Computed values

| compound | space group | theory | CBM effective mass [m0] |
|---|---|---|---|
| trigonal ordered In0.375Ga0.625Se0.625S0.375 | P3m1, trigonal | rVV10 | 0.08 |
| monoclinic TlPF4 | C2, monoclinic | WC | 1.32 |